Calculated properties

formula; symmetry; theory; remark; highest zone-center phonon frequency [cm⁻¹]
TiTaCo3Ag; R3m, No. 160; EAM (force field); without LO-TO splitting; 382
Mg2TaSe3; P-3m1, No. 164; SevenNet-0 (machine-learned potential); without LO-TO splitting; 300